r2SCAN ΔSCF on r2SCAN+rVV10 geometries run on bare InP(110), surface In atom (bonded to 3 P, and to O of the adsorbate; 0.5 Å below the adsorbate-free surface's top heavy atom; one of 2 alike) beside intact adsorbed MoO2Cl2, coverage 0.68 per nm² (remark: its lab check passed, but had no case like this; its calibration, in a metal, may not carry over) finished: In 3d5/2 binding energy (referenced to the vacuum level of the adsorbate-free surface, calibrated to one measured line) = 449.28 eV
r2SCAN ΔSCF on r2SCAN+rVV10 geometries run on pristine InAs(110), surface In atom (bonded to 3 As, and to C of the adsorbate; 0.1 Å below the adsorbate-free surface's top heavy atom) beside the adsorbed product of the step ZnEt2 → ZnEt* + Et*, adsorbate coverage of 0.64 per nm² (remark: its lab check passed, but had no case like this; its calibration, in a metal, may not carry over; the product may have lower forms) finished: In 3d5/2 binding energy (referenced to the vacuum level of the adsorbate-free surface, calibrated to one measured line) = 448.76 eV
PBEsol ΔSCF on r2SCAN+rVV10 geometries run on clean (001) face of TiSi2 in the C54 structure, In atom (bonded to Si of the surface) of reacted InCl3 (split into In (on Si) and 3 × Cl (on Ti)), adsorbate coverage of 0.64 per nm² (remark: its lab check passed, but had no case like this; the thin slab distorts; the surface is metastable, as it has a lower form; its calibration, in a metal, may not carry over; other products may be lower) finished: binding energy of the In 3d5/2 photoemission line (zero at the Fermi level, calibrated using one measured line) = 444.53 eV